Calculations on a Ni interstitial in HfO2 (hafnium oxide) in #29 with r2SCAN with HSE06 band edges (remark: further charges may be stable) yield a transition level above valence band (+4/+3) of 0.75 eV.

Calculations on a complex of Al-site Hf and a vacant O site in rhombohedral AlLaO3 with HSE06 yield a transition level above valence band (+3/+2) of 2.85 eV, a transition level below conduction band (+3/+2) of 2.61 eV, a transition level above valence band (+2/+1) of 3.48 eV, a transition level below conduction band (+2/+1) of 1.99 eV, a transition level above valence band (+1/0) of 5.03 eV and a transition level below conduction band (+1/0) of 0.43 eV.

Calculations on a H interstitial in Zr2Pt2GaBi intermetallic in #122 with HSE06 yield a transition level above valence band (+1/-1) of 0.84 eV and a transition level below conduction band (+1/-1) of 0.40 eV.

Calculations on antisite As on the Ga sublattice in ordered GaSb0.25As0.75 in #215 with HSE06 (remark: further charges may be stable) yield a transition level above valence band (+2/+1) of 0.26 eV, a transition level below conduction band (+2/+1) of 0.60 eV, a transition level above valence band (+1/0) of 0.57 eV and a transition level below conduction band (+1/0) of 0.29 eV.

Calculations on a vacant O site in cristobalite-type BAsO4 with r2SCAN with HSE06 band edges (remark: further charges may be stable) yield a transition level above valence band (+2/+1) of 1.77 eV.

With r2SCAN+rVV10 with HSE06 band edges, we obtain for a vacant O site in Au2Se3O10 in #36 (site 4a at 0 0.29 0.81) (remark: further charges may be stable) a transition level above valence band (+2/0) of 0.58 eV and a transition level below conduction band (+2/0) of 2.09 eV.

With r2SCAN with HSE06 band edges, we obtain for N-site S in spinel Sn3N4 (remark: further charges may be stable) a transition level above valence band (+1/0) of 1.63 eV.

Calculations on Ti-site Al in K2TiO3 (potassium titanium oxide) in #63 with r2SCAN with HSE06 band edges yield a transition level above valence band (+1/0) of 1.05 eV.

With DD-RSH-CAM, we obtain for a vacant P site in ordered Ca3SbAs0.5P0.5 in #14 (remark: further charges may be stable) a transition level above valence band (+3/+2) of 0.19 eV, a transition level below conduction band (+3/+2) of 1.69 eV, a transition level above valence band (+2/+1) of 0.81 eV and a transition level below conduction band (+2/+1) of 1.07 eV.

Calculations on a C interstitial in a-GeO2 (mean over sites) with r2SCAN (remark: the same calculation in HSE06 failed its lab check; a learned potential made the glass) yield a transition level above valence band (0/-1) of 4.05 eV.

With HSE06, we obtain for Sb-site O in Y3Cu3Sb4 (yttrium copper antimonide) in #220 a transition level above valence band (+1/0) of 0.38 eV, a transition level below conduction band (+1/0) of 0.25 eV, a transition level above valence band (0/-1) of 0.49 eV and a transition level below conduction band (0/-1) of 0.14 eV.

With DD-RSH-CAM, we obtain for interstitial Te in TlLuTe2 in R-3m (remark: further charges may be stable) a transition level above valence band (0/-2) of 0.67 eV and a transition level below conduction band (0/-2) of 0.32 eV.

Calculations on Bi-site W in Sr2Bi2O7 (strontium bismuth oxide) in #74 (site 4d at 0.25 0.25 0.75) with r2SCAN with HSE06 band edges (remark: further charges may be stable) yield a transition level above valence band (+1/0) of 1.66 eV and a transition level below conduction band (+1/0) of 0.01 eV.

Calculations on a native Cd interstitial in Cd3As2O8 in #14 with r2SCAN with HSE06 band edges (remark: further charges may be stable) yield a transition level above valence band (+1/0) of 3.47 eV.

With r2SCAN with HSE06 band edges, we obtain for Cd-site vanadium in Cd2SO6H2 in #15 a transition level above valence band (+3/+2) of 0.05 eV and a transition level below conduction band (+3/+2) of 4.52 eV.

Calculations on Nb-site W in tetragonal NbYO4 in #88 with DD-RSH-CAM yield a transition level above valence band (0/-1) of 5.33 eV and a transition level below conduction band (0/-1) of 1.30 eV.

Calculations on a native Mo interstitial in Y6MoO12 (yttrium molybdenum oxide) in #148 with r2SCAN with HSE06 band edges (remark: further charges may be stable) yield a transition level above valence band (+3/+2) of 2.70 eV and a transition level below conduction band (+3/+2) of 0.95 eV.

Calculations on Zr-site Fe in a-ZrO2 (mean over sites) with HSE06 (remark: this method failed its lab check; a learned potential made the glass) yield a transition level above valence band (0/-1) of 1.05 eV, a transition level below conduction band (0/-1) of 4.16 eV, a transition level above valence band (-1/-2) of 3.34 eV and a transition level below conduction band (-1/-2) of 1.87 eV.

Calculations on antisite Sb on the Si sublattice in CdSiSb2 in #122 with DD-RSH-CAM yield a transition level above valence band (+1/-1) of 0.77 eV and a transition level below conduction band (+1/-1) of 0.17 eV.

Calculations on a vacant Ge site in CaGe4O9 in #5 (site 4c at 0.22 0.29 0.32) with r2SCAN with HSE06 band edges (remark: further charges may be stable) yield a transition level above valence band (+4/+3) of 0.72 eV and a transition level below conduction band (+4/+3) of 4.45 eV.

Calculations on interstitial Ba in Ba3SiO5 in I4/mcm with r2SCAN with HSE06 band edges (remark: further charges may be stable) yield a transition level above valence band (+2/0) of 4.06 eV and a transition level below conduction band (+2/0) of 0.95 eV.

Calculations on Ta on La's site in LaTaO4 in Cmc21 with HSE06 (remark: The perfect crystal gains by a distortion that a defect or a carrier set off in another calculation, so it is probably unstable at 0 K, and these numbers are for the undistorted form) yield a transition level above valence band (+2/+1) of 4.51 eV, a transition level below conduction band (+2/+1) of 0.45 eV, a transition level above valence band (+1/-1) of 4.62 eV and a transition level below conduction band (+1/-1) of 0.35 eV.

With HSE06, we obtain for P-site C in B6P in #166 a transition level above valence band (0/-1) of 0.14 eV and a transition level below conduction band (0/-1) of 3.08 eV.

With HSE06, we obtain for a vacant In site in CuAu-I ordered In0.5Ga0.5As in #115 a transition level above valence band (+3/+1) of 0.21 eV and a transition level below conduction band (+3/+1) of 0.49 eV.

With DD-RSH-CAM, we obtain for Sb on Ga's site in zinc-blende GaSb in F-43m a transition level above valence band (+2/+1) of 0.38 eV, a transition level below conduction band (+2/+1) of 0.60 eV, a transition level above valence band (+1/0) of 0.67 eV and a transition level below conduction band (+1/0) of 0.31 eV.

Calculations on a native Mg interstitial in bridgmanite (MgSiO3) in #62 with r2SCAN with HSE06 band edges (remark: further charges may be stable) yield a transition level above valence band (+2/0) of 4.49 eV and a transition level below conduction band (+2/0) of 3.45 eV.

With r2SCAN with HSE06 band edges, we obtain for Zn-site Al in Ga3ZnON3 in #1 (site 1a at 0.49 0.5 0.5) (remark: further charges may be stable) a transition level above valence band (+1/0) of 2.58 eV.

With DD-RSH-CAM, we obtain for a H interstitial in half-Heusler PtScSb (remark: further charges may be stable) a transition level above valence band (+1/-1) of 0.05 eV and a transition level below conduction band (+1/-1) of 0.70 eV.

Calculations on a native O interstitial in PrOBr in #129 with r2SCAN+rVV10 with HSE06 band edges (remark: further charges may be stable; 4f levels left out) yield a transition level above valence band (+2/0) of 0.24 eV.

Calculations on Sb-site N in Ti2Ni2GaSb (titanium nickel gallium antimonide) in #122 with HSE06 yield a transition level above valence band (0/-1) of 0.30 eV and a transition level below conduction band (0/-1) of 0.41 eV.

With DD-RSH-CAM, we obtain for Si on B's site in Sr3SbBO3 in P63/mmc a transition level above valence band (+1/0) of 1.55 eV, a transition level below conduction band (+1/0) of 1.96 eV, a transition level above valence band (0/-1) of 2.13 eV and a transition level below conduction band (0/-1) of 1.38 eV.

Calculations on O-site F in ZnInGaO4 (zinc indium gallium oxide) in #160 (site 3a at 0 0 0.36) with r2SCAN with HSE06 band edges (remark: further charges may be stable) yield a transition level above valence band (+1/0) of 2.98 eV.